crystal  case  functional  remark  result
a free-standing (010) film of 6 cation layers cut from polar orthorhombic (Pca21) HfO2  polar axis c, 2×1 cell, bare  r2SCAN+rVV10  the same calculation in HSE06 missed its lab check; the k-mesh can miss a band edge  ionisation energy (from the bulk band edge, face with the higher vacuum level) 8.59 eV; ionisation energy (from the bulk band edge, face with the lower vacuum level) 8.55 eV
a free-standing (-111) film of 3 cation layers cut from monoclinic (P21/c) Hf0.5Zr0.5O2  Hf and Zr in alternate planes, bare  HSE06 on r2SCAN+rVV10 geometries  not checked against measurements; the k-mesh can miss a band edge  ionisation energy (mean of both faces) 7.54 eV; electron affinity (mean of both faces) 2.28 eV; computed band gap (counting any surface states) 5.26 eV
freestanding (110)-oriented monoclinic ZrO₂ (P21/c) thin film with a thickness of 8 cation layers  with 1 HCl taken up on each face per 39 Å² cell  r2SCAN+rVV10  not checked against measurements; sensitive to the arrangement of H; the k-mesh can miss a band edge  ionisation energy (mean of both faces) 8.00 eV; electron affinity (mean of both faces) 3.87 eV; computed band gap (counting any surface states) 4.14 eV